Calculated properties

Task: estimate the LDA result for intermetallic CuZnGa (space group P-62m, No. 189).
Answer: density of electronic states g(E) within roughly 0.2 eV on either side of the Fermi level 0.221 states/eV per atom

Task: estimate the PBEsol+SOC result for intermetallic HfAuCoZn (space group F-43m, No. 216) (remark: not the ground state).
Answer: density of electronic states g(E) within roughly 0.2 eV on either side of the Fermi level 0.732 states/eV per atom, highest spin moment of any atom 0.939 Bohr magnetons and maximum absolute m_orb over all atomic sites 0.070 Bohr magnetons

Q: What does HSE give for TiZrW2N4 (space group Amm2)?
A: The density of electronic states g(E) within roughly 0.2 eV on either side of the Fermi level is 0.055 states/eV per atom.

Q: What does r²SCAN give for CaZnCN (space group P4/nmm, No. 129)?
A: The density of electronic states g(E) within roughly 0.2 eV on either side of the Fermi level is 0.220 states/eV per atom.

Q: What does HSE give for intermetallic WRuNi2 (space group P4/mmm, No. 123)?
A: The density of electronic states g(E) within roughly 0.2 eV on either side of the Fermi level is 0.527 states/eV per atom, the shear modulus (VRH average) is 135.2 GPa, the VRH-averaged elastic modulus E is 351.7 GPa, the relative energy E_rel (reference: I-4m2 structure) is 19.54 meV per atom, the ν_VRH is 0.301 and the polycrystalline longitudinal sound velocity is 5.924 km s⁻¹.

Task: estimate the AM05 result for intermetallic Ti2Rh (space group I4/mmm, No. 139).
Answer: density of electronic states g(E) within roughly 0.2 eV on either side of the Fermi level 0.484 states/eV per atom and mean magnitude of the group velocity on the Fermi surface 4.026 10⁵ m/s

Q: What does vdW-DF-C09 give for intermetallic Pt3Rh (space group Pm-3m, No. 221)?
A: The density of electronic states g(E) within roughly 0.2 eV on either side of the Fermi level is 1.819 states/eV per atom and the mean magnitude of the group velocity on the Fermi surface is 3.134 10⁵ m/s.

Q: What does optB88-vdW give for Pb3SiGe4 (space group Amm2, No. 38)?
A: The density of electronic states g(E) within roughly 0.2 eV on either side of the Fermi level is 0.211 states/eV per atom.